DFT results

compound, space group, method, formation energy [eV per atom]
Au4 Bi7 O18 Y1, P1, DFT-r2SCAN, -1.16